An O atom (bonded to 1 Ga and 2 Zn; 3.33 Å from the defect) at an O vacancy holding one H (charge +1; as H on metal; the missing O was bonded to 2 In and 1 Ga; nearest metals Ga at 1.8 Å, In at 2.0 Å, In at 2.4 Å, Zn at 3.2 Å and Zn at 3.3 Å) in a-InGaZnO4 (cooling rate 3 K/ps) was studied in LAK on r2SCAN geometries (remark: such values missed their lab check; a learned potential made the glass), where its ¹⁷O quadrupole coupling C_Q (eQV_zz/h) equals 3.41 MHz.
gaseous c-C5H10 (name: cyclopentane) was studied in binary-encounter-Bethe (BEB) theory on Hartree-Fock orbitals with an ωB97M-V threshold (remark: not checked against measurements), where its total ionisation cross section σ_ion for 12 eV electrons equals 0.0932 Å², its total ionisation cross section σ_ion for 15 eV electrons equals 1.28 Å², its total ionisation cross section σ_ion for 20 eV electrons equals 4.03 Å², its total ionisation cross section σ_ion for 30 eV electrons equals 8.35 Å², its total ionisation cross section σ_ion for 50 eV electrons equals 12.0 Å² and its total ionisation cross section σ_ion for 70 eV electrons equals 12.8 Å².
Within LDA on r2SCAN+rVV10 geometries, I41/amd TiO2 (anatase) as a freestanding (101) slab 4 cation layers thick (uncapped, lattice free to relax in plane, pre-relaxation areas) (remark: not checked against measurements) is found to have a surface formation energy (mean of both faces) of 0.75 J/m² and an absolute vacuum-level difference between the two surfaces of 0.00 eV.
Within r²SCAN, an Al atom dissolved interstitially in amorphous Y2O3 (q = +1, ensemble mean over amorphous models, lowest-energy site in each) (remark: a learned potential made the glass; charge or spin leaves the guest in some cells) is found to have a Bader charge of Al of 2.00 e and a total spin magnetic moment of 0 μ_B.
Within GGA-PBEsol, monoclinic P21/c Hf0.5Zr0.5O2 with 6.25% cation-site Y doping and 1.56% of O sites vacant for charge compensation (lattice-matched to the polar phase's (001) plane under -1% biaxial strain, own minimum-energy orientation, cation disorder from a single Hf15Zr15Y2O63 SQS) (remark: not checked against measurements) is found to have a shortest pseudocubic lattice parameter of 4.999 Å, a median of the three pseudocubic lattice parameters of 5.201 Å and a longest edge of the pseudocubic cell of 5.347 Å.
Within rev-vdW-DF2, interstitial O inside the layer in free-standing monolayer 2H-MoSe2 (remark: such values missed their lab check) is found to have a (-1/0) acceptor level above the valence band of 1.74 eV, a (-1/0) acceptor level below the conduction band of -0.25 eV and an ε(0/-1) − E_vac of -3.79 eV.
The initial uptake of RuO4 after the inhibitor diethyl sulfide (100 Pa; a full layer wherever it stays) on bare Cu(111) versus methylated amorphous SiO2 (a model of SiOCH), with 2.8 Si-CH3 and 1.4 OH per nm² (10 Pa precursor partial pressure) was studied in transition-state theory on optB88-vdW//r2SCAN+rVV10 (no better than guessing on published processes) (remark: r2SCAN+rVV10 missed its lab check on sticking probabilities; first steps on ideal surfaces, not a film's selectivity; one patch of a glass that a learned potential made; the slab may have a lower form; this approach missed its lab check on selectivity; uptake on Cu(111) is rough; uptake on SiOCH may be too low), where its orders of magnitude by which uptake on Cu(111) is faster than on SiOCH at 150 °C equals 12.0, its orders of magnitude by which uptake on Cu(111) is faster than on SiOCH at 250 °C equals 10.5 and its orders of magnitude by which uptake on Cu(111) is faster than on SiOCH at 350 °C equals 9.5.
Within scalar-relativistic LDA, an isolated pair of neutral C and Ni atoms (lowest electronic state found, head-on collision, by centre-of-mass energy) (remark: not checked against measurements) is found to have a classical turning point at 1 eV of 1.155 Å, a classical turning point at 3 eV of 1.117 Å, a classical turning point at 10 eV of 1.020 Å, a classical turning point at 30 eV of 0.874 Å, a classical turning point at 100 eV of 0.686 Å and a classical turning point at 300 eV of 0.522 Å.
Within one-shot HSE06 on r2SCAN+rVV10 orbitals and geometries, an unsupported 6-cation-layer Hf0.5Zr0.5O2 (001) slab cleaved from the tetragonal P42/nmc phase (indexed on a 3.6 × 3.6 × 5.2 Å cell, Hf and Zr in alternate planes, with 1 × (3 O replaced by 2 N) on each face per 26 Å² cell) (remark: not checked against measurements; the film left that phase as it relaxed, and what it became depends on the search) is found to have a surface excess energy per unit area, averaged over the top and bottom surfaces and referenced to the crystal and free NH3 and H2O at 0 K of 4.255 J/m², an excess energy over the bulk monoclinic (P21/c) polymorph and free NH3 and H2O molecules at 0 K of 1260.2 meV per cation and an energy of the substituted film plus released H2O minus that of the bare film plus consumed NH3, per 3 O replaced by 2 N of 4.732 eV.
perovskite SrTiO3 with 1 Ti replaced by Zr in a supercell of 4 formula units ((111) film at +2% biaxial strain, space group P1, pseudocubic axes a ≤ b ≤ c, single domain at 0 K and fixed strain) was studied in LDA (remark: the same calculation in r2SCAN+rVV10 missed its lab check; for one orientation of the dopants; seems to include a switch that may be irreversible; the cell is polar, so this may be a frozen ferroelectric's response; r2SCAN+rVV10 missed a lab check of how strain shifts anatase's soft mode; omits the quantum motion that keeps real SrTiO3 non-polar), where its change in out-of-plane polarization from 0 to 1 MV/cm, for the softer sign of the field equals 17.28 μC/cm² and its capacitive energy density at 1 MV/cm (E ⊥ film plane, softer bias direction) equals 6.92 J/cm³.
Within RPBE, MeSH adsorbed on bare Cu(111) (coverage 1.14 × 10¹⁴ cm⁻², molecular state) (remark: the same calculation in r2SCAN+rVV10 missed its lab check) is found to have an adsorption energy (negative if bound) of -0.13 eV.
The Mo_i defect in diamond (carbon) (N_defect = 1E+20 cm-3, zero defect charge) was studied in HSE06 (partly with r2SCAN force constants) + T-matrix and Boltzmann transport (remark: the same calculation in r2SCAN missed its lab check; from a small supercell, whose images affect the defect strongly), where its average inverse relaxation time for phonon-defect scattering at 4 THz (force-constant change ΔK only) equals 0.36 ns⁻¹, its average inverse relaxation time for phonon-defect scattering at 6 THz (force-constant change ΔK only) equals 1.9 ns⁻¹, its average inverse relaxation time for phonon-defect scattering at 8 THz (force-constant change ΔK only) equals 6.1 ns⁻¹, its average inverse relaxation time for phonon-defect scattering at 12 THz (force-constant change ΔK only) equals 41 ns⁻¹, its average inverse relaxation time for phonon-defect scattering at 16 THz (force-constant change ΔK only) equals 200 ns⁻¹ and its average inverse relaxation time for phonon-defect scattering at 24 THz (force-constant change ΔK only) equals 160 ns⁻¹.
the gas-phase reaction BiMe2(iBu) → BiMe2 + iBu was studied in a collision-limit estimate on PBE0-D3(BJ) (remark: not checked against measurements), where its log10 k∞ (s⁻¹), upper bound, 200 °C equals -2.3, its log10 k∞ (s⁻¹), upper bound, 300 °C equals 1.6 and its log10 k∞ (s⁻¹), upper bound, 400 °C equals 4.3.
the gas-phase DEA reaction e⁻ + NCl → N + Cl⁻ was studied in ωB97M-V//ωB97X-D3(BJ) (remark: not checked against measurements), where its thermochemical reaction threshold ΔE(0 K) equals -0.75 eV.
An I atom (bonded to Hf of the surface; accepting an H bond from O) of reacted HfI4 (split into HfI3 (on Hf and O) and I (on Hf)) on HfO2(-111) (monoclinic, hydroxylated, 2.3 terminal OH nm⁻² + 2.3 bridging OH nm⁻²) (0.76 nm⁻² coverage) was studied in PBEsol ΔSCF on r2SCAN+rVV10 geometries (remark: its lab check passed, but had no case like this; other products may be lower), where its BE(I 3d5/2) relative to E_vac of the surface prior to adsorption (single-line experimental calibration) equals 623.50 eV.
Within GGA-PBEsol, the band of the Hf-N stretch of N bonded to two C and Hf (mixed with the skeletal bend at N bonded to two C and Hf; the lower in wavenumber of 2 such; one mode per cell) at the reacting site before the step O-H* + O-Hf(C5H5)(NMe2)2* → (O)2Hf(C5H5)(NMe2)* + HNMe2 (earlier: HfCp(NMe2)3 binds at O-H and loses NMe2 as HNMe2) on amorphous SiO2 slab bearing 4.1 OH per square nanometer of surface (supercell cross-section 1.5 nm²) (remark: not checked against measurements; one small patch, and a learned potential made the glass) is found to have an IR band intensity per simulation cell (electric field along the surface normal) of 3.3 km/mol.